formula	case	theory	remark	result
OH-terminated amorphous SiO₂ (4.1 OH nm⁻²)	bis(N,N'-diisopropylacetamidinato)manganese adsorbed on a full inhibitor layer of (dimethylamino)trimethylsilane (bound by SiMe3(NMe2) + H* → SiC3H9* + C2H7N; 2.8 per nm²), 1.45 nm² supercell	transition-state theory on rev-vdW-DF2//r²SCAN+rVV10	not checked against measurements; one patch of a glass that a learned potential made; the slab has a lower form; with estimated vibrations	log10 of the molecular desorption rate constant in s⁻¹ at 150 °C 12.3
disordered RuO₂ on Ru(0001) with an OH density of 3.8 nm⁻² (ruthenium native-oxide model)	reaction [C4H9S]* + MoCl5 → Cl* + [C4H9S]MoCl4 at a full inhibitor layer of butanethiol (bound by BuSH + OH* → C4H9S* + H2O; 3.8 per nm²), 1.57 nm² supercell, gas pressure 10 Pa	transition-state theory on r²SCAN+rVV10	not checked against measurements; an unconfirmed saddle; its electronic state is in doubt; one patch of a glass that a learned potential made; the adsorbed precursor is ionized, so this holds only at about one per cell; with estimated vibrations	lg(r_net / s⁻¹) per site, competing pathways excluded, T = 250 °C 2.9; lg(r_net / s⁻¹) per site, competing pathways excluded, T = 400 °C 3.4; lg(r_net / s⁻¹) per site, competing pathways excluded, T = 550 °C 3.0